| Crystal | Space group | Case | Method | Remark | Result |
|---|---|---|---|---|---|
| TiPd2 | I4/mmm | +3% [100] uniaxial strain | LAK | - | V/N 16.1 A^3/atom |
| BaOsRuO6 | P312 | - | r²SCAN | doubtful | V/N 15.1 A^3/atom |
| Ti2Mo2N3 | I4/mmm | - | HSE | - | V/N 10.5 A^3/atom |
| TaAs2 | P-1 | - | r²SCAN | - | N(E) within ~0.4 eV of EF 0.102 states/eV per atom; maximum phonon frequency at Γ (simulation cell) 274.9 cm⁻¹ |
| ordered AlP0.5Sb0.5 | R3m | - | CAM-B3LYP | - | calculated smallest direct gap 3.693 eV |
| GaTaO4 | I4_1md | - | r²SCAN | - | formation energy per atom -2.65 eV atom⁻¹ |
| ScNi2P2 | I4/mmm | - | r²SCAN | - | formation energy per atom -1.02 eV atom⁻¹ |
| ZrNbAlC | P-6m2 | - | SevenNet-0 (machine-learned potential) | - | bulk modulus B0 140 GPa |
| Au2Ni2SnSb | I4mm | - | r²SCAN | without LO-TO splitting | highest Γ-point phonon frequency 195 cm⁻¹ |
| Hf2CrIn | P4/mmm | under uniaxial strain of +2.4% in the [100] direction, other dimensions fixed | GGA-PBEsol | doubtful: differences from other cells or methods may come from unequal k-meshes, smearings or other settings | lowest zone-centre optic mode frequency (negative when imaginary) 80.96 cm⁻¹ |
| Ni2SnSb | R-3m | on the lattice of Au2SnSb | HSE | - | lowest zone-centre optic mode frequency (negative when imaginary) -92.36 cm⁻¹ |
| MnRh2Ga | Fm-3m | +1.5% [001] uniaxial strain | HSEsol | - | N(E) within ~0.2 eV of EF 0.278 states/eV per atom; spin polarization near the Fermi level 11.76 %; largest single-site spin moment (m_max) 4.166 μ_B; energy difference ΔE with respect to the unstrained lattice 1.871 meV per atom; stress along the uniaxial loading direction (positive for tension) 2.972 GPa |
| TiNb3W2Al2 | I4mm | - | PET-OMAD-S (machine-learned potential) | - | isotropic aggregate VS 2.746 km/s; Debye temperature (elastic) 360.3 K |
| VPd5 | Cmmm | - | GGA-PBEsol | - | total magnetic moment per atom 0.09 Bohr magnetons per atom |
| CaPo | Fm-3m | - | HSE | - | calculated VBM–CBM gap 2.11 eV |
| ZrPb2S5Se | P3m1 | - | r2SCAN+D3(BJ) | - | lowest zone-centre optic mode frequency (negative when imaginary) 18.11 cm⁻¹ |